Calculated properties

compound, space group, theory, remark, result
monoclinic CrMn₂Ru₅, Cm, DFT (r2SCAN), "metallic, and in good metals electrons carry most of the heat", bulk modulus divided by modulus of rigidity 1.89; longitudinal sound velocity vL 5.85 km/s; transverse sound velocity 3.26 km/s; average elastic wave velocity vm 3.63 km/s; T_Debye 454 K; minimum lattice thermal conductivity κ_min 1.2 W/m·K
orthorhombic K₂CuNbS₄, Fddd, r²SCAN+rVV10, -, S 3p-band center vs. VBM (occupied states) -2.79 eV
Ca3Al, Pnma, DFT (r2SCAN), -, average atomic basin volume of calcium from Bader analysis 21.5 Å3; average atomic basin volume of aluminum from Bader analysis 75.5 Å3
rhombohedral Sc₃Pd₄Zn, R3̄m, DFT (r2SCAN), -, average atomic basin volume of scandium from Bader analysis 10.4 Å3; average atomic basin volume of palladium from Bader analysis 22.3 Å3; average atomic basin volume of zinc from Bader analysis 14.3 Å3
orthorhombic Fe₆NiPt₅, Immm, r²SCAN + SOC, -, MCA constant 8.70 MJ/m³; E_MAE 1.3 meV per magnetic atom; μ₀H_K 14 T; hardness parameter κ 2.14; upper bound on (BH)_max 475 kJ/m³; spin-only magnetisation 1.54 T
monoclinic C₁₀H₆Ag₂N₁₀O₆, C2/c, r²SCAN+rVV10, -, C–H nearest-neighbor distance 1.08 Å; O–N nearest-neighbor distance 1.24 Å; N–N nearest-neighbor distance 1.30 Å; C–N nearest-neighbor distance 1.33 Å; Ag–N nearest-neighbor distance 2.23 Å
rhombohedral Y₄Ag₂GaAl, R3̄m, DFT (r2SCAN), -, CIE 1976 lightness 74; a* 3; CIE 1976 b* coordinate 0.00; CIELAB chroma C* 3
tetragonal Ba₂ZrSe₄, I4/mmm, r²SCAN+rVV10, -, in-plane electron effective mass m*ab 0.17 mₑ